DFT results

Compound  Case  Method  Remark  log10 of the forward rate constant in site⁻¹ s⁻¹ at 200 °C and unit coverages  log10 of the forward rate constant in site⁻¹ s⁻¹ at 300 °C and unit coverages  log10 of the forward rate constant in site⁻¹ s⁻¹ at 400 °C and unit coverages  log10 of the reverse rate constant in s⁻¹ at 300 °C, per site at unit coverages
the reaction Ru(dmpd)2* + H* → Ru(dmpd)* + Hdmpd* on Ru(10-11)  Hdmpd: 2,4-dimethyl-1,3-pentadiene, dmpd: 2,4-dimethylpentadienyl  harmonic transition-state theory on rev-vdW-DF2  this method missed its lab check on barriers; the path may rise further; only an estimate, as no saddle converged  -1.9  0.7  2.5  -31.8